We ran PBEsol on Sn₆S₂OTe₃ (C2/m, No. 12) and found that its average volume per atom is 25.4 Å3/atom. We ran r2SCAN on ordered Hf₀.₇₅Zr₀.₂₅PdGe (Pm, No. 6) (+1% equibiaxial strain in (001)) and found that its average volume per atom is 17.1 Å3/atom.